Calculated properties

When Nb$_4$GeC$_3$ [P6$_3$/mmc] is calculated with r²SCAN, the interband ε2 (3 eV) is 16 and the interband ε2 (5 eV) is 11.
We ran r²SCAN on Ag$_5$TeO$_5$ [C2/m] and found that its interband ε2 (0.5 eV) is 1.4, its interband ε2 (0.75 eV) is 2.1, its interband ε2 (1 eV) is 2.2, its interband ε2 (1.25 eV) is 2.6, its interband ε2 (1.5 eV) is 5.2 and its interband ε2 (2 eV) is 3.4.
When SrMg$_{22}$Ga$_6$ [Fm-3m] is calculated with r²SCAN, the interband ε2 (0.5 eV) is 92, the interband ε2 (0.75 eV) is 54, the interband ε2 (1 eV) is 55, the interband ε2 (1.25 eV) is 45, the interband ε2 (1.5 eV) is 35 and the interband ε2 (2 eV) is 26.
We ran r²SCAN on Ni$_3$Cu$_3$Al$_2$ [Pmmm] and found that its interband ε2 (0.5 eV) is 100, its interband ε2 (0.75 eV) is 66, its interband ε2 (1 eV) is 43, its interband ε2 (1.25 eV) is 34, its interband ε2 (1.5 eV) is 26 and its interband ε2 (2 eV) is 15.
We ran r²SCAN on Zr3Ni2 [Immm] and found that its interband ε2 (3 eV) is 15 and its interband ε2 (5 eV) is 7.5.
We ran r²SCAN on MgAg$_4$Ga$_2$ [Fddd] and found that its interband ε2 (0.5 eV) is 56, its interband ε2 (0.75 eV) is 59, its interband ε2 (1 eV) is 61, its interband ε2 (1.25 eV) is 51, its interband ε2 (1.5 eV) is 39 and its interband ε2 (2 eV) is 25.
We ran r²SCAN on YCuGe$_3$ [P2/m] and found that its interband ε2 (3 eV) is 18 and its interband ε2 (5 eV) is 8.5.
We ran r²SCAN on Zr3Cu9Al2 [Immm] and found that its interband ε2 (3 eV) is 11 and its interband ε2 (5 eV) is 8.2.